First-principles data

With HSE12, we obtain for the (100) surface of Mg3Ag2Ga9 (C2/m) (12.0 Å film) a workfunction of 3.99 eV.
With r²SCAN, we obtain for PdV4(100) surface (Fmmm, no. 69) (film 6.1 angstroms in thickness) (remark: doubtful) a workfunction of 3.92 eV.
With HSE, we obtain for As_Te (site 3 of 3) in a sheet of Sb4STe5 (1/10 substitution) a workfunction of 4.94 eV.
With HSE, we obtain for Rh4YMgSb2(11-20) surface (R-3m, no. 166) (film 8.9 angstroms in thickness) a workfunction of 3.96 eV.
With GGA-PBEsol, we obtain for Zn2Fe(001) surface (Cmcm, no. 63) (film 12.6 angstroms in thickness) a workfunction of 4.76 eV.
Calculations on the (010) surface of HfTa2MoC4 (C2/m) (7.9 Å film) with WC yield a workfunction of 3.94 eV.
With BEEF-vdW, we obtain for IrMnLiO6(11-20) surface (P312, no. 149) (film 10.0 angstroms in thickness) (remark: doubtful) a workfunction of 6.79 eV.
With optB88-vdW, we obtain for a (110) slab of Al4Ga2Ba (film thickness ~9 Å, plane indexed on the ordered lattice, Ge replacing the outermost Ga atoms) a workfunction of 4.11 eV.
With HSE, we obtain for NiCoTaSi3(11-20) surface (R3m, no. 160) (film 5.8 angstroms in thickness) a workfunction of 4.51 eV.
With HSE, we obtain for the (11-20) surface of CrMo2CN2 (P-6m2) (8.5 Å film) a workfunction of 4.38 eV.
Calculations on Hf2Sc3N4(001) surface (C2/m, no. 12) (film 20.2 angstroms in thickness) with HISS yield a workfunction of 3.77 eV.
With r²SCAN, we obtain for a (010) slab of Pt2W (about 8 Å thick, with palladium in place of the outermost platinum) a workfunction of 4.86 eV.